crystal; symmetry; theory; result; experiment
Cd2AgTlAs2Se6; I-42m; r2SCAN+rVV10; "theoretical density 5.93 g cm⁻³; signed distance to the hull of all other phases (positive above) 16 meV/atom; E_coh 2.91 eV atom⁻¹"; -
HfMgCs2S4; Fddd; r2SCAN+rVV10; "theoretical density 3.76 g cm⁻³; E_coh 4.45 eV atom⁻¹"; -
Sr2Ba2NaSiS4; P2; r2SCAN meta-GGA; "theoretical density 3.52 g cm⁻³; E_coh 4.44 eV atom⁻¹"; -
CaEr2S4; Pnma; r2SCAN meta-GGA; "theoretical density 5.16 g cm⁻³; signed distance to the hull of all other phases (positive above) -9 meV/atom"; density 5.18 g/cm³ (orthorhombic)
AlNiLiBr6; R3; r2SCAN meta-GGA; "theoretical density 4.11 g cm⁻³; signed distance to the hull of all other phases (positive above) 26 meV/atom; E_coh 3.16 eV atom⁻¹"; -
ZnB6N6; P-1; r2SCAN meta-GGA; "theoretical density 2.19 g cm⁻³; signed distance to the hull of all other phases (positive above) 79 meV/atom; E_coh 6.37 eV atom⁻¹"; -
AlCoSi2Te6; R3; r2SCAN+rVV10; "theoretical density 5.54 g cm⁻³; signed distance to the hull of all other phases (positive above) 50 meV/atom; E_coh 3.55 eV atom⁻¹"; -
OsMn5N2; Cmmm; r2SCAN meta-GGA; "theoretical density 8.63 g cm⁻³; signed distance to the hull of all other phases (positive above) 55 meV/atom; E_coh 4.58 eV atom⁻¹; D(EF) 0.25 per eV per atom"; -